Computed values

MoF$_6$ on silicon-terminated tetragonal MoSi$_2$(112) with a pre-existing CH$_3$ coverage of 6.5 per nm² (A = 1.24 nm²) was studied in rev-vdW-DF2 (remark: the surface itself rearranges; the layer rearranges into a higher form than its reference, and a lower one may exist; the layer has a lower arrangement that the search missed; may include a further rebuilding of the surface), where its shortest bond from adsorbate F to surface Si equals 1.75 Å and its longest Mo-F bond length within the adsorbate equals 2.17 Å.